Computed values

Formula & Case & Functional & Remark & E(+1/0) − E$_v$, orthorhombic Hf$_{0.5}$Zr$_{0.5}$O$_2$ [eV] \\
\hline
Hf on Si's site near the interface of orthorhombic Hf0.5Zr0.5O2(100) on amorphous SiO2 & 1.0 Å into the amorphous SiO2 from interface 2, at a site bonded to 5 O & TASK & one site in one model; a metastable level in HSE06; the same calculation in HSE06 missed its lab check & 0.59 \\